Calculated properties

crystal; space group; functional; isotropic Migdal–Eliashberg critical temperature [K]
HfNbCN; P4/mmm; isotropic Eliashberg theory in PBEsol; 9.6